crystal & space group & functional & result \\
\hline
InPd2Dy & Fm-3m & r²SCAN & Dy–Pd nearest-neighbor distance 2.92 Å; Pd–In nearest-neighbor distance 2.92 Å \\
TiRu5Ga4 & P4/mmm & r²SCAN & Ru–Ga nearest-neighbor distance 2.60 Å; Ti–Ru nearest-neighbor distance 2.62 Å \\
CaLaON & Pmma & r²SCAN & La–N nearest-neighbor distance 2.35 Å; Ca–N nearest-neighbor distance 2.37 Å; Ca–O nearest-neighbor distance 2.44 Å \\
PuPdNiO6 & P-31c & r2SCAN+U & Pd–O nearest-neighbor distance 2.01 Å; Pu–O nearest-neighbor distance 2.06 Å; Ni–O nearest-neighbor distance 2.08 Å \\
Ti4Zn3In & P4/mmm & r²SCAN & Ti–Zn nearest-neighbor distance 2.77 Å; Zn–In nearest-neighbor distance 2.83 Å \\
Ga2Au4MgY & R-3m & r²SCAN & Au–Ga nearest-neighbor distance 2.68 Å; Mg–Au nearest-neighbor distance 2.74 Å; Y–Au nearest-neighbor distance 3.01 Å \\
VCsSe3 & C2221 & r2SCAN+rVV10 & V–Se nearest-neighbor distance 2.29 Å; Cs–Se nearest-neighbor distance 3.62 Å \\
TiBaTe3 & C2221 & r2SCAN+rVV10 & Ti–Te nearest-neighbor distance 2.64 Å; Ba–Te nearest-neighbor distance 3.72 Å \\
Ga3ZnSr & I4mm & r²SCAN & Zn–Ga nearest-neighbor distance 2.52 Å; Sr–Ga nearest-neighbor distance 3.29 Å \\
BiCsSeS & R3m & r2SCAN+rVV10 & Bi–S nearest-neighbor distance 2.87 Å; Bi–Se nearest-neighbor distance 2.95 Å; Cs–S nearest-neighbor distance 3.45 Å \\
Rh6MgY5 & Immm & r²SCAN & Y–Rh nearest-neighbor distance 2.82 Å; Mg–Rh nearest-neighbor distance 2.90 Å \\
Ga2Mg3Ba & Immm & r²SCAN & Mg–Ga nearest-neighbor distance 2.69 Å; nearest-neighbour Ga–Ga distance 2.85 Å; Ba–Ga nearest-neighbor distance 3.41 Å \\